formula  space group  theory  result
GaBa$_{2}$GeN  P2$_{1}$/m  GW (G₀W₀@HSE06)  calculated smallest valence-to-conduction band separation at the same k-point 0.98 eV; quasi-particle pole strength at the valence band top 0.75; QP weight at the CBM 0.76
VCu$_{3}$NaS$_{4}$  P$\bar{4}$3m  HSE06  calculated smallest valence-to-conduction band separation at the same k-point 1.43 eV